First-principles data

- monoclinic CaAsP (#5): r2SCAN meta-GGA m*_DOS (electrons) 1.9 m₀, Nc at room temperature 6.4e+19 cm⁻³, energy offset of the second conduction band from the first 0.28 eV, hole eff. mass 0.49 m₀, hole density-of-states effective mass 1.3 m₀, 300 K effective density of valence-band states NV 3.6e+19 cm⁻³
- monoclinic V2ZrF8 (#12): r2SCAN+U m*_DOS (electrons) 7.6 m₀, Nc at room temperature 5.2e+20 cm⁻³, energy separation to the next conduction band of the same spin 0.33 eV, hole eff. mass 7.2 m₀, hole density-of-states effective mass 15 m₀, 300 K effective density of valence-band states NV 1.4e+21 cm⁻³
- triclinic NpHgAg2O6 (#2): r2SCAN meta-GGA m*_DOS (electrons) 6.0 m₀, Nc at room temperature 3.7e+20 cm⁻³, energy separation to the next conduction band of the same spin 0.29 eV, hole eff. mass 2.9 m₀, hole density-of-states effective mass 4.3 m₀, 300 K effective density of valence-band states NV 2.2e+20 cm⁻³
- monoclinic MgNaCsTe2 (#12): r2SCAN+rVV10 m*_DOS (electrons) 0.27 m₀, Nc at room temperature 3.5e+18 cm⁻³, energy offset of the second conduction band from the first 0.87 eV, hole eff. mass 1.6 m₀, hole density-of-states effective mass 3.4 m₀, 300 K effective density of valence-band states NV 1.6e+20 cm⁻³
- triclinic TaTlH2Cl8 (#2): r2SCAN+rVV10 m*_DOS (electrons) 3.8 m₀, Nc at room temperature 1.9e+20 cm⁻³, energy offset of the second conduction band from the first 0.01 eV, hole eff. mass 1.2 m₀, hole density-of-states effective mass 3.0 m₀, 300 K effective density of valence-band states NV 1.3e+20 cm⁻³
- orthorhombic Pb3O5 (#64): r2SCAN meta-GGA m*_DOS (electrons) 2.6 m₀, Nc at room temperature 1e+20 cm⁻³, energy offset of the second conduction band from the first 0.19 eV, hole eff. mass 8.5 m₀, hole density-of-states effective mass 6.6 m₀, 300 K effective density of valence-band states NV 4.3e+20 cm⁻³
- Sr3Sc2IrO9 (P-3m1): r2SCAN meta-GGA m*_DOS (electrons) 5.3 m₀, Nc at room temperature 3.1e+20 cm⁻³, energy separation to the next conduction band of the same spin 0.16 eV, hole eff. mass 3.1 m₀, hole density-of-states effective mass 4.6 m₀, 300 K effective density of valence-band states NV 2.5e+20 cm⁻³
- chalcopyrite CuBSe2 (I-42d): r2SCAN meta-GGA m*_DOS (electrons) 0.46 m₀, Nc at room temperature 7.8e+18 cm⁻³, energy offset of the second conduction band from the first 0.57 eV, hole eff. mass 0.57 m₀, hole density-of-states effective mass 0.56 m₀, 300 K effective density of valence-band states NV 1.1e+19 cm⁻³
- monoclinic ErPm2Tl3Te6 (#12): r2SCAN+rVV10 m*_DOS (electrons) 2.6 m₀, Nc at room temperature 1.1e+20 cm⁻³, energy offset of the second conduction band from the first 0.16 eV, hole eff. mass 0.22 m₀, hole density-of-states effective mass 0.22 m₀, 300 K effective density of valence-band states NV 2.5e+18 cm⁻³
- triclinic C18H10F2N2O (#2): r2SCAN+rVV10 m*_DOS (electrons) 7.2 m₀, Nc at room temperature 4.9e+20 cm⁻³, energy offset of the second conduction band from the first 0.06 eV, hole eff. mass 11 m₀, hole density-of-states effective mass 13 m₀, 300 K effective density of valence-band states NV 1.1e+21 cm⁻³
- Rb3Nd2TbTe6 (C2/m): r2SCAN+rVV10 m*_DOS (electrons) 1.3 m₀, Nc at room temperature 3.8e+19 cm⁻³, energy offset of the second conduction band from the first 0.20 eV, hole eff. mass 0.54 m₀, hole density-of-states effective mass 1.1 m₀, 300 K effective density of valence-band states NV 2.7e+19 cm⁻³
- monoclinic NiLiNa3TeO6 (#5): r2SCAN+U m*_DOS (electrons) 0.47 m₀, Nc at room temperature 8.1e+18 cm⁻³, energy separation to the next conduction band of the same spin 1.03 eV, hole eff. mass 20 m₀, hole density-of-states effective mass 12 m₀, 300 K effective density of valence-band states NV 1e+21 cm⁻³
- KNaTcBr6 (P-31c): r2SCAN+rVV10 m*_DOS (electrons) 9.5 m₀, Nc at room temperature 7.4e+20 cm⁻³, energy separation to the next conduction band of the same spin 0.00 eV, hole eff. mass 13 m₀, hole density-of-states effective mass 13 m₀, 300 K effective density of valence-band states NV 1.1e+21 cm⁻³
- Pu(HF2)F3 (C2/c): r2SCAN+rVV10 m*_DOS (electrons) 38 m₀, Nc at room temperature 5.9e+21 cm⁻³, energy separation to the next conduction band of the same spin 0.33 eV, hole eff. mass 29 m₀, hole density-of-states effective mass 18 m₀, 300 K effective density of valence-band states NV 1.9e+21 cm⁻³
- monoclinic Mg(ClO4)2·4H2O (#12): r2SCAN+rVV10 m*_DOS (electrons) 0.57 m₀, Nc at room temperature 1.1e+19 cm⁻³, energy offset of the second conduction band from the first 1.49 eV, hole eff. mass 6.2 m₀, hole density-of-states effective mass 5.6 m₀, 300 K effective density of valence-band states NV 3.4e+20 cm⁻³
- trigonal ZnBa3Ge2O8 (#164): r2SCAN meta-GGA m*_DOS (electrons) 0.38 m₀, Nc at room temperature 5.9e+18 cm⁻³, energy offset of the second conduction band from the first 1.71 eV, hole eff. mass 3.5 m₀, hole density-of-states effective mass 14 m₀, 300 K effective density of valence-band states NV 1.3e+21 cm⁻³
- monoclinic PuLiRbO3 (#11): r2SCAN meta-GGA m*_DOS (electrons) 11 m₀, Nc at room temperature 9.7e+20 cm⁻³, energy separation to the next conduction band of the same spin 0.00 eV, energy offset to the CBM of the other spin channel 1.19 eV, hole eff. mass 2.3 m₀, hole density-of-states effective mass 4.4 m₀
- orthorhombic Pa2O2Cl5 (#65): r2SCAN+rVV10 m*_DOS (electrons) 14 m₀, Nc at room temperature 1.3e+21 cm⁻³, energy separation to the next conduction band of the same spin 0.45 eV, hole eff. mass 35 m₀, hole density-of-states effective mass 16 m₀, 300 K effective density of valence-band states NV 1.6e+21 cm⁻³
- rhombohedral CeLiTe2 (#166): r2SCAN+rVV10 m*_DOS (electrons) 2.0 m₀, Nc at room temperature 7.2e+19 cm⁻³, energy separation to the next conduction band of the same spin 0.05 eV, hole density-of-states effective mass 29 m₀, 300 K effective density of valence-band states NV 3.9e+21 cm⁻³, ΔE to next VB (same spin) 0.63 eV
- tetragonal IrSrNa2O4 (#119): r2SCAN meta-GGA m*_DOS (electrons) 19 m₀, Nc at room temperature 2e+21 cm⁻³, energy separation to the next conduction band of the same spin 0.01 eV, hole eff. mass 6.5 m₀, hole density-of-states effective mass 5.6 m₀, 300 K effective density of valence-band states NV 3.3e+20 cm⁻³
- Cs2HgB9Se9 (P-1): r2SCAN meta-GGA m*_DOS (electrons) 0.74 m₀, Nc at room temperature 1.6e+19 cm⁻³, energy offset of the second conduction band from the first 0.21 eV, hole eff. mass 3.1 m₀, hole density-of-states effective mass 5.0 m₀, 300 K effective density of valence-band states NV 2.8e+20 cm⁻³
- hawleyite (CdS): r2SCAN meta-GGA m*_DOS (electrons) 0.16 m₀, Nc at room temperature 1.6e+18 cm⁻³, hole eff. mass 0.88 m₀, hole density-of-states effective mass 2.4 m₀, 300 K effective density of valence-band states NV 9.1e+19 cm⁻³, energy spacing of the two uppermost valence bands 0.00 eV; vs observed: CdS (wurtzite, zincblende): hole mass = 0.8 m_e (300 K)
- beta-VAg3O4: r2SCAN meta-GGA m*_DOS (electrons) 0.68 m₀, Nc at room temperature 1.4e+19 cm⁻³, energy offset of the second conduction band from the first 1.51 eV, hole eff. mass 1.8 m₀, hole density-of-states effective mass 4.4 m₀, 300 K effective density of valence-band states NV 2.3e+20 cm⁻³
- tetragonal Cs5AsP4Se12 (#84): r2SCAN+rVV10 m*_DOS (electrons) 3.8 m₀, Nc at room temperature 1.8e+20 cm⁻³, energy offset of the second conduction band from the first 0.00 eV, hole eff. mass 2.0 m₀, hole density-of-states effective mass 2.1 m₀, 300 K effective density of valence-band states NV 7.8e+19 cm⁻³
- tetragonal Tl2SeBr2Cl4 (#87): r2SCAN+rVV10 m*_DOS (electrons) 1.4 m₀, Nc at room temperature 3.9e+19 cm⁻³, energy offset of the second conduction band from the first 1.07 eV, hole eff. mass 2.0 m₀, hole density-of-states effective mass 3.6 m₀, 300 K effective density of valence-band states NV 1.7e+20 cm⁻³
- monoclinic TaMnCa2O6 (#11): r2SCAN+U m*_DOS (electrons) 4.5 m₀, Nc at room temperature 2.4e+20 cm⁻³, energy separation to the next conduction band of the same spin 1.21 eV, hole eff. mass 7.2 m₀, hole density-of-states effective mass 6.7 m₀, 300 K effective density of valence-band states NV 4.4e+20 cm⁻³
- trigonal Pb2TeI2 (#164): r2SCAN+rVV10 m*_DOS (electrons) 0.40 m₀, Nc at room temperature 6.3e+18 cm⁻³, energy offset of the second conduction band from the first 0.55 eV, hole eff. mass 0.53 m₀, hole density-of-states effective mass 0.52 m₀, 300 K effective density of valence-band states NV 9.4e+18 cm⁻³
- hexagonal CsSb4O6Br (#191): r2SCAN+rVV10 m*_DOS (electrons) 1.5 m₀, Nc at room temperature 4.5e+19 cm⁻³, energy offset of the second conduction band from the first 1.43 eV, hole eff. mass 1.4 m₀, hole density-of-states effective mass 4.2 m₀, 300 K effective density of valence-band states NV 2.2e+20 cm⁻³
- CsPb2CrBr8 (P-1): r2SCAN+U+rVV10 m*_DOS (electrons) 8.8 m₀, Nc at room temperature 6.6e+20 cm⁻³, energy separation to the next conduction band of the same spin 0.02 eV, hole eff. mass 2.0 m₀, hole density-of-states effective mass 3.7 m₀, 300 K effective density of valence-band states NV 1.8e+20 cm⁻³
- C13H9CdN5S5 (P-1): r2SCAN+rVV10 m*_DOS (electrons) 16 m₀, Nc at room temperature 1.5e+21 cm⁻³, energy offset of the second conduction band from the first 0.04 eV, hole eff. mass 21 m₀, in-plane mh* 17 m₀, hole density-of-states effective mass 14 m₀
- monoclinic NaGeTaO5 (#15): r2SCAN meta-GGA m*_DOS (electrons) 0.77 m₀, Nc at room temperature 1.7e+19 cm⁻³, energy offset of the second conduction band from the first 0.53 eV, hole eff. mass 5.3 m₀, hole density-of-states effective mass 9.3 m₀, 300 K effective density of valence-band states NV 7.2e+20 cm⁻³
- cubic AgNaK2F6 (#225): r2SCAN meta-GGA m*_DOS (electrons) 3.7 m₀, Nc at room temperature 1.8e+20 cm⁻³, energy separation to the next conduction band of the same spin 0.12 eV, hole eff. mass 11 m₀, hole density-of-states effective mass 11 m₀, 300 K effective density of valence-band states NV 9.6e+20 cm⁻³